Computed values

SiO2 on Si(001) (model 3), Si atom (bonded to 2 O at 1.64 Å and 2 Si at 2.33 to 2.35 Å; 0.6 Å from the defect's centre; 0.9 Å into the Si from the interface) at a regular Si-Si bond with added F (charge +1; 0.6 Å into the Si from the interface) in a stack by HSE06 ΔSCF (remark: atoms' shifts narrowly missed their lab check; one small model of the interface; the passivant doesn't stay bonded at the defect; the named bond stays whole, and another breaks; the frozen core made Si's shifts 12% too large in test molecules) => Si 2p chemical shift relative to the same atom in the absence of the defect 0.55 eV